Computed values

Mg3BeP2O [P4/mmm]
functional: DFT-PBEsol
formation energy per atom: -0.8 eV atom⁻¹

ZrHfCTe [P-6m2, #187]
functional: DFT-HSE06
formation energy per atom: -1.0 eV atom⁻¹

CaMn2Si2N [I4/mmm]
functional: DFT-r2SCAN
remark: not the ground state
formation energy per atom: -0.5 eV atom⁻¹

BeAl2SiN4 [I-42m]
functional: DFT (LDA)
formation energy per atom: -1.6 eV atom⁻¹

SrYAu2Zn2 intermetallic [P-3m1, #164]
functional: DFT-HSE06
remark: doubtful: it includes the strain energy of another functional's geometry
formation energy per atom: -0.6 eV atom⁻¹

Na4AgI5 (sodium silver iodide) [Immm, #71]
functional: DFT-PBEsol
formation energy per atom: -1.2 eV atom⁻¹

ZnMg5S2Se2Te2 [P1, #1]
functional: DFT-HSE06
formation energy per atom: -1.2 eV atom⁻¹

BaMn2Bi2O (barium manganese bismuth oxide) [P4/mmm, #123]
functional: DFT-PBEsol
formation energy per atom: -0.6 eV atom⁻¹